{"formula": "a-In–Ga–Zn–O with cation ratio In:Ga:Zn = 4:2:3", "case": "O atom (of a hydroxyl; neighbours In at 2.15 Å (which has 5 O), In at 2.34 Å (6 O), In at 2.52 Å (5 O); H at 0.978 Å; 0.98 Å from the defect) at interstitial H (charge +1; as a hydroxyl; nearest metals In at 2.6 Å, In at 2.7 Å, In at 2.8 Å, In at 2.9 Å and Ga at 3.1 Å)", "xc": "r²SCAN with a full core hole", "remark": "such values missed their lab check; a learned potential made the glass", "O K-edge XANES onset shift (same atom, with defect minus without) [eV]": 2.27, "ΔE_centroid (O K-edge XAS, relative to the same atom without the defect) [eV]": 0.76}
{"formula": "a-In–Ga–Zn–O with cation ratio In:Ga:Zn = 1:2:1", "case": "O atom (neighbours Ga at 1.88 Å (which has 4 O), In at 2.07 Å (4 O), Zn at 2.09 Å (4 O), Ga at 2.11 Å (5 O); 2.47 Å from the defect) at an O vacancy (charge +2; the missing O was bonded to 2 In, 1 Ga and 1 Zn; nearest metals Ga at 2.1 Å, In at 2.3 Å, Zn at 2.6 Å, In at 3.1 Å and Zn at 3.3 Å)", "xc": "r²SCAN with a full core hole", "remark": "such values missed their lab check; a learned potential made the glass", "O K-edge XANES onset shift (same atom, with defect minus without) [eV]": -0.58, "ΔE_centroid (O K-edge XAS, relative to the same atom without the defect) [eV]": -0.34}
{"formula": "amorphous Ga-Zn oxide (Ga:Zn = 5:1)", "case": "O atom (neighbours Ga at 1.81 Å (which has 4 O), Ga at 1.83 Å (4 O), Zn at 2.08 Å (5 O); 2.68 Å from the defect) at an O vacancy (charge 0; the missing O was bonded to 3 Ga; nearest metals Ga at 1.6 Å, Ga at 1.7 Å, Ga at 2.3 Å, Ga at 3.2 Å and Ga at 3.3 Å)", "xc": "r²SCAN with half a core hole", "remark": "such values missed their lab check; a learned potential made the glass; includes a lasting rearrangement of the glass", "O K-edge XANES onset shift (same atom, with defect minus without) [eV]": -0.69, "ΔE_centroid (O K-edge XAS, relative to the same atom without the defect) [eV]": 0.18}
{"formula": "In-Zn-O in the amorphous phase (In:Zn at. ratio 1:2)", "case": "O atom (neighbours Zn at 1.89 Å (which has 4 O), Zn at 1.90 Å (4 O), In at 2.19 Å (5 O); 3.12 Å from the defect) at an O vacancy (charge 0; the missing O was bonded to 2 In and 2 Zn; nearest metals Zn at 1.5 Å, Zn at 1.6 Å, In at 2.3 Å, In at 2.6 Å and Zn at 2.9 Å)", "xc": "r²SCAN with a full core hole", "remark": "such values missed their lab check; a learned potential made the glass", "O K-edge XANES onset shift (same atom, with defect minus without) [eV]": -0.35, "ΔE_centroid (O K-edge XAS, relative to the same atom without the defect) [eV]": 0.09}
{"formula": "a-In–Ga–Zn–O with cation ratio In:Ga:Zn = 3:2:1", "case": "O atom (neighbours Zn at 1.95 Å (which has 5 O), In at 2.02 Å (5 O), In at 2.34 Å (6 O); 1.89 Å from the defect) at an O vacancy (charge +2; the missing O was bonded to 3 In and 1 Ga; nearest metals In at 2.1 Å, In at 2.5 Å, In at 2.5 Å, Ga at 2.8 Å and Ga at 3.7 Å)", "xc": "r²SCAN with half a core hole", "remark": "such values missed their lab check; a learned potential made the glass", "O K-edge XANES onset shift (same atom, with defect minus without) [eV]": -1.76, "ΔE_centroid (O K-edge XAS, relative to the same atom without the defect) [eV]": -0.87}
{"formula": "In-Ga-O in the amorphous phase (In:Ga at. ratio 1:5)", "case": "O atom (neighbours Ga at 1.83 Å (which has 4 O), Ga at 1.86 Å (4 O), In at 2.27 Å (5 O); 3.31 Å from the defect) at an O vacancy (charge 0; the missing O was bonded to 3 Ga; nearest metals Ga at 1.7 Å, Ga at 2.2 Å, Ga at 2.2 Å, Ga at 3.4 Å and Ga at 3.5 Å)", "xc": "r²SCAN with half a core hole", "remark": "such values missed their lab check; a learned potential made the glass; includes a lasting rearrangement of the glass", "O K-edge XANES onset shift (same atom, with defect minus without) [eV]": -0.47, "ΔE_centroid (O K-edge XAS, relative to the same atom without the defect) [eV]": -0.60}
{"formula": "amorphous Ga-Zn oxide (Ga:Zn = 2:1)", "case": "O atom (neighbours Ga at 1.90 Å (which has 4 O), Zn at 1.98 Å (4 O), Zn at 2.05 Å (4 O), Zn at 2.10 Å (4 O); 1.75 Å from the defect) at an O vacancy (charge +2; the missing O was bonded to 2 Ga and 2 Zn; nearest metals Ga at 1.8 Å, Zn at 2.3 Å, Zn at 2.6 Å, Ga at 2.6 Å and Zn at 3.0 Å)", "xc": "r²SCAN with half a core hole", "remark": "such values missed their lab check; a learned potential made the glass; includes a lasting rearrangement of the glass", "O K-edge XANES onset shift (same atom, with defect minus without) [eV]": 0.42, "ΔE_centroid (O K-edge XAS, relative to the same atom without the defect) [eV]": -0.61}
{"formula": "amorphous InGaZnO4 with a low mass density of 5.24 g cm⁻³", "case": "O atom (neighbours Ga at 1.89 Å (which has 4 O), In at 2.25 Å (5 O), In at 2.29 Å (5 O), In at 2.36 Å (5 O); 2.66 Å from the defect) at an O vacancy (charge +2; the missing O was bonded to 1 In, 1 Ga and 1 Zn; nearest metals In at 2.2 Å, Zn at 2.7 Å, Ga at 2.8 Å, Zn at 3.0 Å and Zn at 3.2 Å)", "xc": "LAK with a full core hole on r²SCAN geometries", "remark": "such values missed their lab check; a learned potential made the glass", "O K-edge XANES onset shift (same atom, with defect minus without) [eV]": -0.47, "ΔE_centroid (O K-edge XAS, relative to the same atom without the defect) [eV]": -0.06}
{"formula": "a-In–Ga–Zn–O with cation ratio In:Ga:Zn = 1:4:1", "case": "O atom (neighbours Ga at 1.91 Å (which has 5 O), Ga at 2.02 Å (4 O), In at 2.32 Å (6 O), In at 2.35 Å (6 O); 1.75 Å from the defect) at an O vacancy (charge +2; the missing O was bonded to 3 Ga; nearest metals Ga at 1.6 Å, Ga at 2.3 Å, Ga at 3.0 Å, Ga at 3.2 Å and Ga at 3.3 Å)", "xc": "r²SCAN with a full core hole", "remark": "such values missed their lab check; a learned potential made the glass; includes a lasting rearrangement of the glass", "O K-edge XANES onset shift (same atom, with defect minus without) [eV]": -0.32, "ΔE_centroid (O K-edge XAS, relative to the same atom without the defect) [eV]": -0.05}
{"formula": "a-In–Ga–Zn–O with cation ratio In:Ga:Zn = 3:1:1", "case": "O atom (neighbours Ga at 1.84 Å (which has 4 O), Zn at 2.04 Å (5 O), Zn at 2.17 Å (4 O), In at 2.22 Å (4 O); 2.71 Å from the defect) at an O vacancy (charge 0; the missing O was bonded to 2 In and 2 Zn; nearest metals In at 1.6 Å, In at 1.8 Å, Zn at 2.3 Å, Zn at 2.5 Å and Zn at 3.2 Å)", "xc": "r²SCAN with a full core hole", "remark": "such values missed their lab check; a learned potential made the glass; includes a lasting rearrangement of the glass", "O K-edge XANES onset shift (same atom, with defect minus without) [eV]": -0.29, "ΔE_centroid (O K-edge XAS, relative to the same atom without the defect) [eV]": -0.19}
{"formula": "Ga-Zn-O in the amorphous phase (Ga:Zn at. ratio 1:5)", "case": "O atom (of a hydroxyl; neighbours Zn at 1.94 Å (which has 4 O), Zn at 2.01 Å (4 O), Zn at 2.10 Å (4 O); H at 0.994 Å; 0.99 Å from the defect) at interstitial H (charge +1; as a hydroxyl; nearest metals Zn at 2.5 Å, Ga at 2.5 Å, Zn at 2.5 Å, Zn at 2.6 Å and Zn at 2.7 Å)", "xc": "r²SCAN with half a core hole", "remark": "such values missed their lab check; a learned potential made the glass", "O K-edge XANES onset shift (same atom, with defect minus without) [eV]": 2.12, "ΔE_centroid (O K-edge XAS, relative to the same atom without the defect) [eV]": 1.49}
{"formula": "amorphous In-Zn oxide (In:Zn = 2:1)", "case": "O atom (neighbours In at 2.11 Å (which has 5 O), In at 2.16 Å (5 O), In at 2.19 Å (6 O), In at 2.31 Å (6 O); 2.42 Å from the defect) at an O vacancy (charge 0; the missing O was bonded to 4 In; nearest metals In at 2.0 Å, In at 2.0 Å, In at 2.5 Å, In at 2.6 Å and In at 3.3 Å)", "xc": "LAK with a full core hole on r²SCAN geometries", "remark": "such values missed their lab check; a learned potential made the glass; it may ionize in a larger cell; includes a lasting rearrangement of the glass", "O K-edge XANES onset shift (same atom, with defect minus without) [eV]": -0.35, "ΔE_centroid (O K-edge XAS, relative to the same atom without the defect) [eV]": -0.18}